Simulation summary

## Zn2PtTa (space group P4mm), (110) facet, 6.0 Å slab
HSE03+SOC results
work function φ: 4.51 eV

## In8Mg, (001) slab, thickness ~10 Å, Al replacing the outermost In atoms
GAM results
work function φ: 3.94 eV

## GaZnCuIr, (100) slab, thickness ~10 Å, Au replacing the outermost Cu atoms
HSE06 results
work function φ: 4.59 eV

## Ga2Zn6Mg (space group Immm), (010) facet, 11.1 Å slab
HSE06 results
work function φ: 4.19 eV